Simulation summary

Within PET-OMat-S (machine-learned potential), RbSn2PCl6 (space group No. 123) is found to have a formation energy of -0.90 eV per atom. KLaTi2O6 (space group Pmm2) was studied in DFT-PBEsol, where its formation energy equals -3.14 eV per atom. Within DFT-PBE, Ta3Si4C5Ge2 (space group No. 8) is found to have a formation energy of 0.18 eV per atom. ordered Ga0.625Al0.375As (space group No. 156) (P3m1 order with 25% unlike pairs) was studied in DFT-r2SCAN (remark: doubtful: it includes the strain energy of another functional's geometry), where its formation energy equals -0.51 eV per atom. Within PET-OMat-S (machine-learned potential), HfTiNbN3 (space group No. 164) (P-3m1 order with 0% unlike pairs) is found to have a formation energy of -1.50 eV per atom. Within DFT-PBEsol, Sb2Mn2O7 (space group No. 227) (remark: not the ground state) is found to have a formation energy of -1.46 eV per atom. rock-salt scandium(III) nitride was studied in MS2, where its formation energy equals -2.06 eV per atom. When it is measured, the formation enthalpy is -75 kcal/mol, or -1.63 eV/atom (298 K). EuSnO2Cl2 (space group P4mm) was studied in DFT-PBEsol, where its formation energy equals -1.98 eV per atom. Ag2Hg (space group No. 191) was studied in DFT-r2SCAN (remark: doubtful: it includes the strain energy of another functional's geometry), where its formation energy equals 0.09 eV per atom. PbSrSn2O6 (space group Fm-3m) was studied in DFT-r2SCAN, where its formation energy equals -2.00 eV per atom. Within rev-vdW-DF2, cobalt ditelluride (space group No. 164) is found to have a formation energy of -0.22 eV per atom. Experimentally, CoTe2 (Pnnm) has a formation enthalpy of -19.5 kcal/mol (measured at 603-723 K, corrected to 298 K with estimated heat capacity change, emf cell). Within MACE-MPA-0 (machine-learned potential), Cd2MnZnTe4 (space group No. 8) is found to have a formation energy of -0.40 eV per atom.